Calculated properties

r2SCAN meta-GGA gives BaCaAg2Zn2 (space group P-3m1) a DOS near E_F (about ±0.2 eV) of 0.604 states/eV per atom.

SOGGA predicts that Zr2AgAuZn2 (space group P-6m2, no. 187) (external pressure of 7.5 GPa) has a DOS near E_F (about ±0.2 eV) of 0.478 states/eV per atom.